DFT results

[GGA-PBE] AlBN2, sheet: EA = 1.79 eV
[r2SCAN+D3(BJ)] BiSbSeTe2, two-dimensional (2D) nanosheet, +4% biaxial strain in its plane (remark: doubtful): EA = 4.95 eV
[HSE06 hybrid DFT] HfSTe, two-dimensional (2D) nanosheet, +0.5% biaxial strain in its plane (remark: doubtful): EA = 4.53 eV
[DFT-LDA] WS2, two-dimensional (2D) nanosheet, +1.5% biaxial strain in its plane: EA = 4.22 eV
[DFT-LDA] BN, two-dimensional (2D) nanosheet, -2.4% uniaxial strain along a shortest lattice vector: EA = 1.45 eV
[PBE+SOC] ordered W0.25Mo0.75S0.25Se1.75, two-dimensional (2D) nanosheet, +1% biaxial strain in its plane (remark: doubtful): EA = 4.16 eV
[r2SCAN meta-GGA] GeSSe, two-dimensional (2D) nanosheet (remark: doubtful): EA = 5.55 eV
[GGA-PBEsol] SnZnTe2, two-dimensional (2D) nanosheet (remark: doubtful): EA = 4.69 eV
[GGA-PBEsol] GeTe, two-dimensional (2D) nanosheet: EA = 3.46 eV
[PBE0@PBE] ZrSn2PtSe8, two-dimensional (2D) nanosheet, +2.25% biaxial strain in its plane: EA = 5.10 eV
[HSE06@PBE] MoW3S2Se6, sheet (remark: doubtful): EA = 3.22 eV
[r2SCAN meta-GGA] ZrPtSe2Te2, two-dimensional (2D) nanosheet, -1.5% biaxial strain in its plane (remark: doubtful): EA = 4.57 eV
[GGA-PBEsol] ordered In0.5Ga0.5Se, two-dimensional (2D) nanosheet, +3% biaxial strain in its plane: EA = 4.58 eV
[rVV10] GeSb2Se2Te2, two-dimensional (2D) nanosheet (remark: doubtful): EA = 4.19 eV
[GGA-PBEsol] ordered InTe0.5Se0.25S0.25, two-dimensional (2D) nanosheet (remark: doubtful): EA = 4.24 eV
[GGA-PBE] WCrO6, sheet (remark: doubtful): EA = 7.64 eV
[PW91] InSe, two-dimensional (2D) nanosheet, +1.5% biaxial strain in its plane: EA = 4.50 eV
[DFT-LDA] SnPtS4, two-dimensional (2D) nanosheet, +0.5% biaxial strain in its plane: EA = 5.18 eV
[HSE06@PBE] LaYGeI2, two-dimensional (2D) nanosheet, -1.5% biaxial strain in its plane (remark: doubtful): EA = 4.29 eV
[HSE06@PBE] InGaSSe, sheet (remark: doubtful): EA = 3.59 eV
[GGA-PBE] PbO, two-dimensional (2D) nanosheet, +1% biaxial strain in its plane: EA = 2.10 eV
[r2SCAN+rVV10] GeBiSbS4, two-dimensional (2D) nanosheet (remark: doubtful): EA = 4.92 eV
[PBE0@PBE] Sn3PbS2Se2, two-dimensional (2D) nanosheet, +0.75% biaxial strain in its plane (remark: doubtful): EA = 2.78 eV
[r2SCAN meta-GGA] ordered HfSSe0.5Te0.5, two-dimensional (2D) nanosheet: EA = 4.84 eV
[r2SCAN meta-GGA] BiSnSbS4, two-dimensional (2D) nanosheet (remark: doubtful): EA = 5.06 eV
[r2SCAN meta-GGA] GeBiSbSe4, two-dimensional (2D) nanosheet (remark: doubtful): EA = 5.62 eV
[HSEsol] InSbSTe2, sheet, on the lattice of BiSbSTe2 (remark: doubtful): EA = 5.36 eV
[GGA-PBE] CdSc2Se4, two-dimensional (2D) nanosheet: EA = 4.08 eV
[HSEsol] Ti4SeS7, sheet, +1.5% uniaxial strain along a shortest lattice vector (remark: doubtful: the cells may differ in a second way, such as a distortion that only some of them made, so their differences needn't come from the stated change): EA = 5.46 eV
[GGA-PBEsol] ScGe2SbS5, two-dimensional (2D) nanosheet, +0.5% biaxial strain in its plane (remark: doubtful): EA = 5.64 eV
[HSE06@PBE] Bi2Se3, sheet: EA = 4.91 eV
[DFT-LDA] AlBAs2, two-dimensional (2D) nanosheet: EA = 3.80 eV